{"formula": "FeV₃O₄F₄", "sg": "#40", "xc": "r2SCAN meta-GGA", "maximum spin magnetic moment on a single atom [μB]": 4.100}
{"formula": "ReVSe₄", "sg": "#187", "case": "on the lattice of MoReSe4", "xc": "rev-vdW-DF2", "mean NN distance [Å]": 2.509, "average nearest-neighbor distance at the 6-coordinate V site [Å]": 2.488}
{"formula": "AuSbS₂", "sg": "#156", "xc": "DFT (PBEsol)", "V/N [A^3/atom]": 25.2}
{"formula": "Ni₇Co₂Fe₂Mn", "sg": "#38", "xc": "MEAM (force field)", "Hill shear modulus [GPa]": 84.77, "polycrystalline Young's modulus (Hill) [GPa]": 221.4}
{"formula": "beta-Si3N4", "sg": "P63/m", "case": "-1.5% uniaxial strain along [0001], other dimensions held", "xc": "DFT (PBEsol)", "remark": "doubtful", "me* [mₑ]": 0.69, "experiment": "Si3N4 (amorphous): electron mass 0.5 m_e (film, approximate value)"}
{"formula": "TiBr₄", "sg": "#15", "case": "-1.2% biaxial strain in the (001) plane", "xc": "r2SCAN+D3(BJ)", "hole effective mass mh* harmonically averaged over directions [mₑ]": 0.948, "E(ε) − E(0) [meV per atom]": 0.983, "avg. in-plane stress (+ = tension) [GPa]": -0.337}
{"formula": "CoAlRuTa", "sg": "#47", "xc": "PET-OMat-S (machine-learned potential)", "Hill shear modulus [GPa]": 84.44, "polycrystalline Young's modulus (Hill) [GPa]": 223.0, "Voigt-Reuss-Hill Poisson ratio ν_VRH": 0.321, "polycrystalline longitudinal sound velocity [km/s]": 5.429, "transverse acoustic velocity vT in polycrystalline form [km/s]": 2.790, "Debye temperature from elastic constants [K]": 385.2}
{"formula": "Pb₂SiSe₄", "sg": "#14", "case": "-1.5% biaxial strain in the (001) plane", "xc": "r2SCAN meta-GGA", "hole effective mass mh* harmonically averaged over directions [mₑ]": 0.418}